Computed values

At the rev-vdW-DF2 level, adsorbed HCl on Rh(111) shows a d_min(Cl–Rh), adsorbate Cl to surface Rh of 2.55 angstrom and a r(Cl–H) within the adsorbate of 1.31 angstrom.

At the rev-vdW-DF2 level, AlCl₄ adsorbed on the Al/Rh termination of RhAl(110) (remark: some starts fell apart, so it may be short-lived) shows a d_min(Cl–Rh), adsorbate Cl to surface Rh of 2.57 angstrom, a d_min(Cl–Al), adsorbate Cl to surface Al of 2.65 angstrom and a maximum Al-Cl bond length within the adsorbate of 2.19 angstrom.